Relaxed structures from a DFT study of Ga on Hf's site near the interface of amorphous HfO2 on amorphous InGa3Zn2O8

They can include metastable forms and reference structures, such as a clean host or a free molecule. Learned potentials proposed many of the starting structures, and made any amorphous part.

A periodic cell (Ga61Hf79In20O320Zn40, net moment 1 μB), relaxed in HSE06:
520
Lattice="11 11 0 -11 11 0 0 0 25.96" pbc="T T T"
O -4.725 8.394 0.008
O 6.305 8.363 0.002
Ga 0.87 4.854 0.165
Ga 0.867 15.846 0.171
O 0.64 1.342 0.396
O 0.643 12.341 0.385
Ga -9.199 9.357 0.561
Ga 1.808 9.361 0.563
O 4.518 5.746 0.727
O -6.716 10.989 0.66
O 4.299 10.987 0.663
O 4.507 16.752 0.73
O 0.484 8.101 0.844
O 0.531 19.047 0.814
O -0.722 5.852 0.93
O -7.559 8.464 0.91
O 3.447 8.458 0.901
O -0.736 16.839 0.94
Zn -6.239 12.891 0.987
Zn 4.761 12.893 0.993
In -1.244 2.444 1.111
In -1.25 13.43 1.096
O -3.287 9.956 1.301
O 7.698 9.973 1.297
O 1.826 5.512 1.653
O -3.822 5.857 1.704
Zn -3.708 11.843 1.695
Zn 7.287 11.859 1.697
O 1.822 16.5 1.662
O -3.811 16.849 1.698
Zn -3.932 7.97 1.784
Zn 7.077 7.961 1.788
In -1.216 9.797 1.827
In 9.765 9.817 1.842
O -9.984 10.357 1.949
O 1.046 10.374 1.951
Ga -6.512 9.775 2.092
Ga 4.499 9.778 2.096
Ga -9.602 12.284 2.147
Ga 1.402 12.29 2.14
O -4.785 13.615 2.136
O 6.217 13.626 2.138
Zn -5.298 15.577 2.074
Zn 5.696 15.585 2.072
O -7.853 13.024 2.188
O 3.152 13.025 2.19
Ga 0.508 6.772 2.255
Ga 0.505 17.763 2.257
O -1.978 18.794 2.346
O 0.587 3.02 2.404
In 3.466 6.765 2.439
O -1.991 7.776 2.355
O 0.587 14.019 2.399
In 3.457 17.766 2.447
Ga -2.11 5.625 2.534
O -1.651 11.85 2.467
O 9.339 11.863 2.482
O -2.1 14.714 2.548
Ga -2.105 16.599 2.531
O -2.096 3.736 2.55
Zn 2.611 3.843 2.696
Zn 2.615 14.842 2.702
O -5.795 8.078 2.865
O 5.216 8.079 2.857
O -5.235 11.047 2.98
O 5.768 11.057 2.985
O 1.723 7.849 3.13
O 1.709 18.843 3.142
O 4.22 4.915 3.363
O 4.219 15.916 3.369
O -0.408 5.794 3.539
O -7.677 10.169 3.466
O 3.341 10.163 3.478
O -0.411 16.783 3.541
Zn -3.456 13.867 3.617
Zn 7.545 13.888 3.614
Ga -9.505 9.647 3.734
Ga 1.509 9.653 3.729
Zn -6.96 12.007 3.708
Zn 4.038 12.007 3.716
Ga 0.15 4.069 3.889
Ga 0.156 15.06 3.89
O -0.715 9.635 3.973
O -0.721 20.64 3.989
O -9.841 11.745 4.085
O 1.168 11.75 4.087
O -2.815 6.046 4.303
O -2.818 17.048 4.29
In -1.967 7.959 4.497
Ga -4.265 10.645 4.466
Ga 6.736 10.65 4.469
In -0.92 11.783 4.5
In 10.074 11.788 4.514
In -1.965 18.956 4.497
O 1.887 4.281 4.559
O 1.889 15.272 4.567
Ga -5.575 7.875 4.716
Ga 5.427 7.88 4.711
O -3.922 8.881 4.681
O 7.081 8.885 4.679
O 3.469 6.905 4.88
O -2.986 11.958 4.936
O 3.46 17.9 4.887
O -0.762 2.96 5.036
O 8.014 11.957 4.952
O -0.756 13.955 5.039
O -4.404 14.571 5.088
O 6.598 14.568 5.094
Ga 3.45 5.061 5.152
Ga 3.449 16.058 5.16
O -7.324 12.952 5.285
O 3.672 12.961 5.287
Ga -3.791 5.195 5.557
O 1.596 9.292 5.579
Ga -3.788 16.196 5.55
O 1.595 20.29 5.588
O -5.112 6.439 5.721
O 5.896 6.444 5.714
O -5.141 11.231 5.972
O 5.849 11.235 5.972
In -9.105 12.245 6.024
In 1.888 12.259 6.028
Ga 2.75 8.026 6.125
Ga 2.745 19.02 6.135
Zn -5.943 13.91 6.168
Zn 5.057 13.911 6.169
O -6.443 8.69 6.34
O 4.559 8.696 6.336
O -1.287 7.902 6.453
O -1.288 18.894 6.457
O -0.208 0.319 6.569
O -0.21 11.324 6.555
Zn 0.003 9.318 6.685
Zn -0.001 20.313 6.696
Ga -0.568 3.401 6.804
O 4.064 4.537 6.825
Ga -3.564 12.101 6.759
Ga 7.42 12.099 6.766
Ga -0.57 14.394 6.808
O 4.062 15.535 6.836
Ga -6.273 10.376 7.107
Ga 4.719 10.381 7.111
O 1.036 2.638 7.312
O -0.476 5.147 7.283
O -3.07 5.187 7.277
O 1.031 13.637 7.336
O -0.473 16.14 7.292
O -3.066 16.185 7.271
Zn -5.359 7.227 7.423
Zn 5.642 7.232 7.413
O -7.987 10.999 7.389
O 3.006 11.007 7.387
O -1.927 2.332 7.577
Ga -1.898 6.617 7.62
O -4.693 13.318 7.569
O -1.931 13.322 7.57
O 6.301 13.323 7.577
Ga -1.89 17.606 7.626
O 2.029 7.435 7.704
O 2.034 18.418 7.716
O -2.712 10.757 7.78
O 8.284 10.764 7.785
O -3.613 7.646 8.229
O 7.386 7.647 8.232
Ga -1.104 11.638 8.195
Ga 9.888 11.653 8.194
Zn 0.905 5.904 8.267
Zn 0.908 16.89 8.284
O -5.241 10.386 8.607
O 5.759 10.404 8.605
In -3.329 3.611 8.681
O 0.389 9.814 8.659
In -3.327 14.607 8.68
O 0.403 20.786 8.671
Ga 4.195 4.676 8.761
Ga 7.426 9.418 8.849
Ga 4.198 15.674 8.771
O -6.473 6.658 8.901
O 4.525 6.665 8.885
Ga -3.568 9.412 8.851
Ga -8.813 10.339 8.904
Ga 2.179 10.354 8.905
Zn 1.758 2.659 9.019
Zn 1.743 13.676 9.051
O -7.248 13.884 9.144
O -0.819 6.897 9.207
Zn -5.537 12.54 9.181
Zn 5.446 12.553 9.194
O 3.747 13.894 9.173
O -0.818 17.882 9.225
Ga 2.831 7.401 9.442
O -5.005 15.646 9.545
Ga 2.828 18.389 9.459
O 2.347 5.479 9.588
O -7.567 9.173 9.593
O 3.436 9.188 9.578
O 5.998 15.643 9.566
O 2.348 16.467 9.612
Ga -0.295 8.698 10.009
O -9.069 11.779 9.973
O 1.924 11.79 9.976
O -1.113 11.989 10.021
O 9.893 11.987 10.026
Ga -0.293 19.675 10.018
O -2.068 9.319 10.117
O 8.933 9.323 10.116
O -3.839 13.061 10.096
O 7.161 13.063 10.096
In -4.696 6.645 10.207
In 6.313 6.647 10.18
O -2.153 4.166 10.444
O -2.166 15.17 10.443
O -4.584 8.836 10.484
O 6.406 8.842 10.473
O 1.317 7.849 10.598
O 1.314 18.81 10.623
O 1.094 3.162 10.747
Ga -1.465 5.873 10.676
Ga -6.147 9.887 10.667
Ga 4.844 9.895 10.671
Ga -1.465 16.861 10.705
O -6.196 11.705 10.759
O 4.794 11.714 10.773
O 1.103 14.16 10.799
Ga 8.3 11.948 11.005
Ga -2.697 11.953 11.013
Zn -10.536 11.429 11.133
Zn 0.453 11.461 11.142
O -2.869 6.864 11.174
In -7.7 13.007 11.195
In 3.279 13.006 11.223
O -2.869 17.871 11.171
Ga 1.816 4.822 11.384
Ga 1.809 15.831 11.416
Zn -3.763 14.499 11.569
Zn 7.244 14.484 11.572
O 3.499 4.031 11.674
O -0.043 5.337 11.688
Ga -3.055 8.828 11.681
Ga 7.933 8.822 11.665
O -0.062 16.317 11.745
O 3.48 15.015 11.753
O -5.919 6.657 11.893
O 5.081 6.673 11.855
O 0.061 9.613 11.866
O 0.061 20.574 11.866
In -0.715 3.15 12.04
In -0.74 14.169 12.126
O -3.277 10.701 12.218
O 7.683 10.701 12.198
O -6.477 9.372 12.381
O 4.504 9.371 12.38
Ga 4.697 5.062 12.509
Ga 1.107 8.055 12.491
O -2.643 13.119 12.501
O 8.378 13.106 12.497
Ga 4.712 16.04 12.546
Ga 1.104 19.002 12.519
O 0.002 1.291 12.815
O 2.083 6.344 12.812
O -0.039 12.29 12.833
O 2.082 17.299 12.839
O 2.788 11.936 12.922
O -8.178 11.968 12.92
O -4.835 15.083 12.962
O 6.198 15.077 12.986
Zn -5.308 8.064 13.196
Zn 5.679 8.054 13.176
O 1.261 3.728 13.333
O -0.428 7.415 13.408
O -3.406 8.256 13.366
O 7.578 8.273 13.354
O 1.167 14.664 13.432
Zn -0.639 10.436 13.492
Zn 10.397 10.424 13.473
O -0.407 18.379 13.493
Zn -7.546 10.236 13.607
Zn 3.441 10.221 13.624
O -1.304 4.212 13.809
O -1.461 15.311 13.816
Hf 0.239 5.534 13.865
Hf 0.215 16.468 13.966
O 2.111 19.621 14.046
Hf 1.575 1.956 14.102
O 2.072 8.637 14.059
Hf 7.435 11.801 14.081
Hf -3.558 11.865 14.11
Hf 1.537 12.86 14.154
O 4.24 5.249 14.343
O 4.301 16.233 14.395
Zn -2.09 7.472 14.529
Zn -2.088 18.493 14.498
Hf 3.156 6.944 14.694
O 8.94 10.684 14.729
O -5.27 13.021 14.712
O 5.763 12.992 14.742
Hf 3.182 17.925 14.695
O -2.06 10.746 14.774
O -6.08 7.944 14.978
O 4.912 7.931 14.958
Hf -5.338 15.021 15.034
O -10.457 10.807 15.06
O 0.569 10.891 15.061
Hf 5.727 14.987 15.063
O -4.861 10.627 15.286
O 6.157 10.585 15.267
O 8.495 13.135 15.33
O -2.524 13.223 15.33
O 1.647 5.69 15.355
O 1.691 16.708 15.388
O 3.313 10.543 15.533
O -7.691 10.594 15.509
O 3.084 13.343 15.498
O -7.954 13.461 15.494
O -3.813 16.152 15.542
O -3.689 5.041 15.603
O -0.93 5.953 15.617
Ga -2.139 15.243 15.588
O -0.864 16.799 15.742
O 0.423 2.194 15.764
Hf -1.866 4.094 15.808
O 0.455 13.251 15.854
Hf -9.396 9.48 16.134
Hf 4.672 11.898 16.139
Hf 9.954 11.855 16.107
Hf -6.371 11.981 16.116
Hf -1.077 11.985 16.132
O -3.007 18.883 16.137
O -3.04 7.904 16.159
Hf 1.56 9.482 16.156
Hf 6.184 8.815 16.412
Hf -4.833 8.871 16.426
O 2.69 7.678 16.589
O 2.702 18.682 16.604
O -0.004 8.124 16.702
O -0.006 19.143 16.668
O -5.597 14.904 17.019
O 5.397 14.927 17.048
O -0.04 4.12 17.054
Hf 0.679 6.21 17.071
Hf 0.717 17.283 17.075
Hf 1.839 2.988 17.15
Hf 1.959 13.845 17.175
O 0.396 15.145 17.306
O 5.516 7.157 17.533
O -0.897 10.423 17.482
O 10.089 10.392 17.505
O -2.4 15.295 17.479
O -5.515 7.184 17.566
O -5.037 12.194 17.622
O 6.033 12.185 17.63
O -2.553 4.276 17.72
Hf -1.86 8.522 17.735
Hf -4.096 16.593 17.744
Hf -1.853 19.489 17.739
Hf -4.142 5.628 17.808
O -1.46 1.844 17.882
O 7.485 9.645 17.913
O -6.066 9.707 17.909
O -3.519 9.692 17.911
O 4.946 9.71 17.869
O 2.192 10.024 17.913
O -8.836 10.096 17.888
O -1.449 12.844 17.937
O 3.597 12.787 17.918
O -7.496 12.867 17.884
O 2.178 4.83 17.998
O 2.245 15.806 18.04
Hf -7.309 8.078 18.435
Hf 3.688 8.076 18.411
O 1.131 12.629 18.541
O 1.059 1.77 18.556
O -2.747 6.852 18.673
O -2.754 17.833 18.663
Hf -5.707 13.829 18.794
Hf 5.338 13.81 18.814
Hf -0.958 14.658 18.836
Hf -0.934 3.651 18.9
O -0.235 5.763 18.91
O -0.236 16.805 18.902
O 1.67 7.504 18.992
O 1.663 18.523 18.988
Hf -4.572 10.94 19.224
Hf 6.446 10.914 19.225
Hf 10.093 11.43 19.248
Hf -0.874 11.399 19.265
Hf -8.314 11.497 19.31
Hf 2.725 11.428 19.351
O -4.889 15.734 19.367
O 6.097 15.757 19.423
O -0.854 8.442 19.538
O -0.861 19.433 19.546
O 3.849 6.435 19.643
O 3.806 17.399 19.646
O -4.07 13.079 19.804
O 6.962 13.087 19.823
Hf 1.79 5.614 19.908
O -6.364 11.93 19.989
O 4.683 11.904 20.016
Hf 1.756 16.643 19.963
O -7.721 9.404 20.091
O 3.318 9.389 20.09
O -2.611 10.799 20.113
O 8.388 10.791 20.115
O 0.816 10.746 20.209
O -10.208 10.782 20.169
O -2.182 15.517 20.16
O 0.742 3.895 20.317
O -2.129 4.526 20.27
O 0.747 14.89 20.281
Hf -1.537 6.502 20.435
O -6.798 14.439 20.419
O 4.232 14.414 20.431
Hf -1.543 17.488 20.409
O -1.113 2.081 20.459
Hf 0.97 8.743 20.516
O -1.095 13.079 20.454
Hf 0.962 19.776 20.519
O 6.174 9.731 20.947
O -4.848 9.753 20.932
Hf 4.746 5.316 21.144
O -8.625 12.602 21.127
O 2.391 12.596 21.124
Hf 4.739 16.306 21.17
O 0.412 6.781 21.272
O -2.937 7.685 21.318
Hf -3.374 14.255 21.276
Hf 7.619 14.271 21.299
O 0.41 17.789 21.275
O -2.918 18.679 21.321
Hf 0.576 2.291 21.532
Hf 0.589 13.306 21.519
O 2.674 5.596 21.73
Hf -2.89 9.63 21.801
Hf 8.128 9.618 21.809
O 2.654 16.588 21.759
Hf 4.402 9.034 21.872
Hf -6.618 9.051 21.864
O -0.731 9.457 21.936
O -4.365 15.896 21.947
O -0.705 20.476 21.937
O -4.369 4.911 21.98
O -5.715 7.177 21.985
O 5.309 7.168 22
Hf -6.777 13.003 21.987
Hf 4.233 12.992 22
O 2.304 8.427 22.138
O 2.285 19.438 22.143
O -1.874 16.651 22.411
O -1.875 5.713 22.481
O -6.762 10.965 22.527
O 4.246 10.952 22.53
O -4.764 13.146 22.496
O 6.241 13.153 22.521
O -2.287 2.804 22.937
Hf -3.768 6.683 22.938
O -2.302 13.807 22.932
O -6.758 14.961 22.884
O 4.239 14.964 22.892
Hf -3.759 17.657 22.918
O 0.485 3.467 23.131
Hf 1.647 6.763 23.067
O 0.476 14.471 23.123
Hf 1.636 17.774 23.084
O 0.435 0.933 23.238
O 0.439 11.932 23.228
O -3.831 8.719 23.466
O 7.209 8.69 23.48
O 8.685 10.736 23.499
O -2.328 10.75 23.484
Hf -0.333 10.151 23.732
Hf -0.324 21.149 23.75
Hf -1.329 4.367 23.855
Hf -1.348 15.377 23.862
O 0.357 8.21 23.97
O -6.734 8.922 24.012
O 4.293 8.918 24.018
O -7.832 12.707 24.024
O 3.174 12.703 24.022
O 0.333 19.202 23.973
O 3.114 6.355 24.399
Hf -3.894 13.201 24.401
Hf 7.106 13.221 24.42
O 3.102 17.36 24.409
O 0.313 5.792 24.496
O -5.215 5.974 24.46
O 5.798 5.956 24.454
O 0.311 16.789 24.504
Hf -7.072 10.86 24.559
Hf 3.932 10.855 24.562
Hf 1.275 2.175 24.674
O -2.54 6.655 24.731
O -4.919 11.309 24.695
O 6.094 11.313 24.701
Hf 1.273 13.175 24.663
O -2.496 17.546 24.681
Hf 4.147 4.476 24.76
Hf 4.142 15.486 24.77
O -2.979 3.974 25.012
O -9.08 10.297 24.966
O 1.941 10.297 24.97
O -2.979 14.933 25.033
Hf -3.5 9.94 25.133
Hf 7.499 9.934 25.135
Hf -0.801 7.362 25.381
Hf 4.641 7.446 25.356
Hf -6.373 7.46 25.36
O -5.582 14.004 25.396
O 5.418 14.015 25.407
Hf -0.808 18.352 25.394
O -0.326 3.499 25.531
O 2.332 3.826 25.457
O -1.395 9.418 25.488
O -0.328 14.493 25.525
O 2.331 14.824 25.456
O -1.397 20.4 25.511
Zn -3.779 5.524 25.796
Zn -3.781 16.495 25.793
O -2.783 12.308 25.889
O 8.226 12.343 25.902
